{"formula": "atomic N adsorbed on Ir(111) precovered with 1.9 (Cp) per nm²", "case": "1.61 nm² cell", "xc": "RPBE//rev-vdW-DF2", "remark": "the same calculation in rev-vdW-DF2 missed its lab check on clean surfaces; the layer has a lower arrangement that the search missed; the clean surface's cell may differ in width", "adsorption energy relative to that on the clean surface (positive = destabilized) [eV]": 0.06}
{"formula": "C2H5 adsorbed on Rh(111) precovered with 1.3 hfac per nm²", "case": "1.57 nm² cell, hfac: hexafluoroacetylacetonate", "xc": "rev-vdW-DF2", "remark": "this method missed its lab check on clean surfaces; the clean surface's cell may differ in width", "adsorption energy relative to that on the clean surface (positive = destabilized) [eV]": -0.18}
{"formula": "CFO adsorbed on Ru(0001) precovered with 9.8 O per nm²", "case": "1.02 nm² cell", "xc": "optB88-vdW//rev-vdW-DF2", "remark": "the same calculation in rev-vdW-DF2 missed its lab check on clean surfaces; an adsorbed state may be short-lived", "adsorption energy relative to that on the clean surface (positive = destabilized) [eV]": 0.62}
{"formula": "adsorbed H2 on Mo(321) with preadsorbed Cl at 7.2 atoms/nm²", "case": "1.11 nm² cell", "xc": "r2SCAN+rVV10//rev-vdW-DF2", "remark": "the same calculation in rev-vdW-DF2 missed its lab check on clean surfaces; it may split as it lands", "adsorption energy relative to that on the clean surface (positive = destabilized) [eV]": 0.23}
{"formula": "SiH3SiH2SiH2 adsorbed on Si-terminated CoSi2(111) precovered with 2.7 Me-amd per nm²", "case": "1.49 nm² cell, Me-amd: N,N'-dimethylacetamidinate", "xc": "optB88-vdW//rev-vdW-DF2", "remark": "the same calculation in rev-vdW-DF2 missed its lab check on clean surfaces; a pose with a barely broken bond is lower; an adsorbed state may be short-lived; the layer has a lower arrangement that the search missed; the clean surface was searched harder than the layer; the clean surface's cell may differ in width", "adsorption energy relative to that on the clean surface (positive = destabilized) [eV]": -0.03}
{"formula": "Al(CH3)2Cl/Al-terminated Al3Ta(110) with an I precoverage of 5.7 nm⁻²", "case": "1.4 nm² cell", "xc": "optB88-vdW//rev-vdW-DF2", "remark": "the same calculation in rev-vdW-DF2 missed its lab check on clean surfaces; it binds differently on the clean surface", "adsorption energy relative to that on the clean surface (positive = destabilized) [eV]": 0.33}
{"formula": "Al(C2H5)3 adsorbed on Al-terminated θ-CuAl2(001) precovered with 2.2 hfac per nm²", "case": "1.83 nm² cell, hfac: hexafluoroacetylacetonate", "xc": "r2SCAN+rVV10//rev-vdW-DF2", "remark": "the same calculation in rev-vdW-DF2 missed its lab check on clean surfaces; the layer rearranges into a lower form than its reference; the search may have missed a lower arrangement of the layer; the clean surface's cell may differ in width; it binds differently on the clean surface", "adsorption energy relative to that on the clean surface (positive = destabilized) [eV]": 0.58}
{"formula": "SiH3* on CH3-precovered Si-terminated t-WSi2(112) (4.8 CH3 per nm²)", "case": "1.24 nm² cell", "xc": "rev-vdW-DF2", "remark": "this method missed its lab check on clean surfaces; an adsorbed state may be short-lived", "adsorption energy relative to that on the clean surface (positive = destabilized) [eV]": 0.73}
{"formula": "Pt(CH3)3Cp adsorbed on Si-terminated PtSi(011) (axes b < a < c) precovered with 5.7 Cl per nm²", "case": "1.58 nm² cell", "xc": "rev-vdW-DF2", "remark": "this method missed its lab check on clean surfaces; it binds differently on the clean surface", "adsorption energy relative to that on the clean surface (positive = destabilized) [eV]": 0.40}
{"formula": "CH3 on Co/Si-terminated CoSi(100) with preadsorbed Cp (1.9 nm⁻²)", "case": "1.56 nm² cell", "xc": "rev-vdW-DF2", "remark": "this method missed its lab check on clean surfaces; the clean surface's cell may differ in width", "adsorption energy relative to that on the clean surface (positive = destabilized) [eV]": 0.06}
{"formula": "SiH3N(CH3)2/Si-terminated NbSi2(10-12) with an I precoverage of 5.2 nm⁻²", "case": "1.53 nm² cell", "xc": "RPBE//rev-vdW-DF2", "remark": "the same calculation in rev-vdW-DF2 missed its lab check on clean surfaces; an adsorbed state may be short-lived; it may split as it lands; it binds differently on the clean surface", "adsorption energy relative to that on the clean surface (positive = destabilized) [eV]": 1.51}
{"formula": "Al(C2H5)3 adsorbed on Al-terminated RuAl(100) precovered with 2.5 Me-amd per nm²", "case": "1.61 nm² cell, Me-amd: N,N'-dimethylacetamidinate", "xc": "RPBE//rev-vdW-DF2", "remark": "the same calculation in rev-vdW-DF2 missed its lab check on clean surfaces; the clean surface's cell may differ in width", "adsorption energy relative to that on the clean surface (positive = destabilized) [eV]": 2.21}
{"formula": "AlI3 on Al/Ni-terminated NiAl(110) with 3.2 preadsorbed CH2CHCH2 per nm²", "case": "0.94 nm² cell", "xc": "RPBE//rev-vdW-DF2", "remark": "the same calculation in rev-vdW-DF2 missed its lab check on clean surfaces; the layer rearranges into a higher form than its reference, and a lower one may exist; it may split as it lands", "adsorption energy relative to that on the clean surface (positive = destabilized) [eV]": 1.16}
{"formula": "Ni(CH2CHCH2)2 adsorbed at 4.8 I nm⁻² precoverage on the Ni-terminated δ-Ni2Si(100) surface (axes b<a<c)", "case": "1.05 nm² cell", "xc": "r2SCAN+rVV10//rev-vdW-DF2", "remark": "the same calculation in rev-vdW-DF2 missed its lab check on clean surfaces; close to its periodic image, so may depend on the cell's size; it binds differently on the clean surface", "adsorption energy relative to that on the clean surface (positive = destabilized) [eV]": 2.17}
{"formula": "SiH3Cl adsorbed on Si-terminated C54-TiSi2(111) precovered with 15.4 F per nm²", "case": "1.36 nm² cell", "xc": "optB88-vdW//rev-vdW-DF2", "remark": "the same calculation in rev-vdW-DF2 missed its lab check on clean surfaces; the surface itself rearranges; the layer rearranges into a lower form than its reference; a pose with a barely broken bond is lower; an adsorbed state may be short-lived; the layer has a lower arrangement that the search missed; may include a further rebuilding of the surface", "adsorption energy relative to that on the clean surface (positive = destabilized) [eV]": -0.02}